Computed values

the asymmetric 43.2° grain boundary (5 -8 4)/(-10 -2 1) (Σ35) in fcc Rh; r²SCAN; largest interstitial void radius (void center to nearest nucleus): 2.11 angstrom
the Σ5 (210)[001] symmetric tilt grain boundary in C11b WSi2; r²SCAN; largest interstitial void radius, measured to the nearest nucleus: 2.08 angstrom
Σ7 (111) twist grain boundary in fcc Cu; r²SCAN; largest interstitial void radius, measured to the nearest nucleus: 1.83 angstrom